Simulation summary

Task: estimate the DFT-r2SCAN result for La₅MgAl₃ in P6₃/mcm.
Answer: bandwidth of hyperbolic dispersion 0.00 eV and interband ε2 averaged over 800–2500 nm 42